Simulation summary

| Formula | System | Theory | Remark | Ea(molecular desorption, 250 °C) in the Arrhenius rate law [eV] | log10(k_des/s⁻¹) for molecular desorption at 150 °C | log10(k_des/s⁻¹) for molecular desorption at 250 °C |
|---|---|---|---|---|---|---|
| methylated amorphous SiO2 with 2.8 Si-CH3/nm² and 1.4 OH/nm² (model of SiOCH) | tricarbonyl(1,3-cyclohexadiene)ruthenium adsorbed, supercell area of 1.45 nm² | transition-state theory on ωB97M-V//r2SCAN+rVV10 | not checked against measurements; one patch of a glass that a learned potential made; the slab may have a lower form | 0.58 | 11.3 | 12.7 |